Calculated properties

Within MACE-MPA-0 (machine-learned potential), a Mn substitutional on Co in rhodium cobalt sulfide RhCo8S8 [I4/mmm] (1-in-16 replacement) is found to have a substitution energy of 0.02 eV. Ag3Br3Cl2 [Cm] was studied in r²SCAN+rVV10, where its density of states within about 0.4 eV of the Fermi level equals 0.426 states/eV per atom. A (1 0 0) slab of strontium gold tin sulfide SrAu2SnS4 [I222] (6.5-Å-thick slab) was studied in PBEsol+D3(BJ) (remark: doubtful: it includes the strain energy of another functional's geometry), where its surface energy equals 0.72 J/m2. Within PBEsol, a (1 0 0) slab of Ba-Sr compound Ba5Sr4 [I4/mmm] (14.3-Å-thick slab) is found to have a surface energy of 0.38 J/m2.